CuAuTe2 (I-42d, tetragonal); r²SCAN+rVV10; mean net atomic charge of Cu from Bader analysis 0.18 e; mean net atomic charge of Au from Bader analysis -0.26 e; mean net atomic charge of Te from Bader analysis 0.04 e
Li2Mo3S4 (P1); DFT (r2SCAN); NN Li–S separation 2.38 Å; NN Mo–S separation 2.47 Å
PbSO4 (Pnma); DFT (r2SCAN); E_hull 33 meV per atom; E_coh per atom 4.41 eV per atom; ρ 5.75 g cm⁻³; E_form (SOC) -1.491 eV per atom [observed: cohesive energy = 2390.4 kJ/mol (298.15 K, atomisation enthalpy at 298 K), density = 6.323 g/cm³ (anglesite), formation enthalpy = -919.94 kJ/mol (anglesite, 298 K)]
Co2As (Fm-3m); DFT (r2SCAN); CIELAB lightness L* 77; a* (CIELAB colour) -1; CIELAB b* (+ yellow, − blue) 6; metric chroma C*_ab 6
Cs2LiNpBr6 (Fm-3m, cubic); r²SCAN+rVV10; μ_Np 3.73 Bohr magnetons
PdCu4Ga4 (I4/mmm); DFT (r2SCAN); CIELAB lightness L* 86; a* (CIELAB colour) 2; CIELAB b* (+ yellow, − blue) 5; metric chroma C*_ab 5
SrTiNi2 (P4/mmm); DFT (r2SCAN); density of electronic states at ε_F 0.68 per eV per atom
Sc5Sn2Sb (I4/mcm, tetragonal); DFT (r2SCAN); ρλ figure of merit along the worst transport axis 36.2 ×10⁻¹⁶ Ω m²; current spin polarization 11 %
TiTa5C3 (C2/m, monoclinic); DFT (r2SCAN); ρλ figure of merit along the worst transport axis 20.2 ×10⁻¹⁶ Ω m²
RbEuP4O12 (P21/c, monoclinic); DFT (r2SCAN); Rb 4p electron count per atom (filled states) 6.0; VBM-referenced center of mass of the occupied Rb 4p partial DOS -8.22 eV; Eu 5d electron count per atom (filled states) 1.1; VBM-referenced center of mass of the occupied Eu 5d partial DOS -3.55 eV; Eu 4f electron count per atom (filled states) 6.1; VBM-referenced center of mass of the occupied Eu 4f partial DOS -0.73 eV
Sc4PtSnO (Cmcm); DFT (r2SCAN); ρλ figure of merit along the worst transport axis 71.2 ×10⁻¹⁶ Ω m²
Pd3InBi2 (Cmcm); DFT (r2SCAN); interband part of Im ε(ω) at a photon energy of 0.5 eV 138; interband part of Im ε(ω) at a photon energy of 0.75 eV 73; interband part of Im ε(ω) at a photon energy of 1 eV 43; interband part of Im ε(ω) at a photon energy of 1.25 eV 32; interband part of Im ε(ω) at a photon energy of 1.5 eV 24; interband part of Im ε(ω) at a photon energy of 2 eV 13
YMnB4 (Pbam, orthorhombic); DFT (r2SCAN); E_f -0.66 eV per atom
CuMn2O4 (I41/amd); r²SCAN+U; absolute value of the nuclear quadrupole coupling constant of manganese 12.4 MHz; max. NQR freq. (Mn) 3.31 MHz; O-site V_zz 1.55 ×10²¹ V/m²; O quadrupolar asymmetry parameter η_Q 0.83; absolute value of the nuclear quadrupole coupling constant of oxygen 0.962 MHz; max. NQR freq. (O) 0.262 MHz
La6Y5Sc (Immm, orthorhombic); DFT (r2SCAN); mean net atomic charge of La from Bader analysis 0.07 e; mean net atomic charge of Y from Bader analysis -0.01 e; mean net atomic charge of Sc from Bader analysis -0.37 e
Y2Au6Ga (P-3m1, trigonal); DFT (r2SCAN); mean Y Bader volume 15.1 Å^3; mean Au Bader volume 23.1 Å^3; mean Ga Bader volume 12.7 Å^3